{"formula": "Fr2NaEuBr6", "sg": "Fm-3m", "xc": "HSE06", "calculated Eg^dir [eV]": 1.60}
{"formula": "monoclinic Cr2PaNpO8", "sg": "C2", "xc": "HSE06", "calculated Eg^dir [eV]": 2.97}
{"formula": "C20H26FNO2", "sg": "P1", "xc": "HSE06", "calculated Eg^dir [eV]": 5.27, "calculated band gap including spin-orbit coupling [eV]": 5.26}
{"formula": "Tl2CdCl2F2", "sg": "I4/mmm", "xc": "HSE06", "calculated Eg^dir [eV]": 4.42, "calculated band gap including spin-orbit coupling [eV]": 3.64, "calculated lowest direct bandgap including spin-orbit interaction [eV]": 4.22}
{"formula": "tetragonal BaZnCm2S5", "sg": "I4/mcm", "xc": "HSE06", "calculated Eg^dir [eV]": 2.30, "calculated band gap including spin-orbit coupling [eV]": 2.26}
{"formula": "triclinic PtS2Cl6", "sg": "P-1", "xc": "HSE06", "calculated Eg^dir [eV]": 3.04, "calculated band gap including spin-orbit coupling [eV]": 2.89, "calculated lowest direct bandgap including spin-orbit interaction [eV]": 2.89}
{"formula": "RbNaAgF6", "sg": "C2", "xc": "r2SCAN", "calculated Eg^dir [eV]": 0.73}
{"formula": "tetragonal EuBi2O4Br", "sg": "P4/mmm", "xc": "HSE06", "calculated Eg^dir [eV]": 2.23}
{"formula": "triclinic RbNpH2Cl8", "sg": "P-1", "xc": "HSE06", "calculated Eg^dir [eV]": 2.68}
{"formula": "orthorhombic Cs3TaSe4", "sg": "Pnma", "xc": "HSE06", "calculated Eg^dir [eV]": 3.31, "calculated band gap including spin-orbit coupling [eV]": 3.26, "calculated lowest direct bandgap including spin-orbit interaction [eV]": 3.26}
{"formula": "orthorhombic Gd3SbO7", "sg": "Cmcm", "xc": "HSE06", "calculated Eg^dir [eV]": 4.94, "calculated band gap including spin-orbit coupling [eV]": 4.62}
{"formula": "Pt(HF2)F4", "sg": "C2/m", "xc": "HSE06", "calculated Eg^dir [eV]": 2.09}
{"formula": "orthorhombic VO(SO4)·5H2O", "sg": "Pmn21", "xc": "HSE06", "calculated Eg^dir [eV]": 4.90}
{"formula": "trigonal CsRbThCl6", "sg": "P-31c", "xc": "HSE06", "calculated Eg^dir [eV]": 6.67, "calculated band gap including spin-orbit coupling [eV]": 6.60, "calculated lowest direct bandgap including spin-orbit interaction [eV]": 6.64}
{"formula": "Li5Ca9(BO3)7F2", "sg": "P1", "xc": "HSE06", "calculated Eg^dir [eV]": 6.02, "calculated band gap including spin-orbit coupling [eV]": 6.02}
{"formula": "monoclinic C16H13NO2S", "sg": "Cc", "xc": "HSE06", "calculated Eg^dir [eV]": 3.21, "calculated band gap including spin-orbit coupling [eV]": 3.12}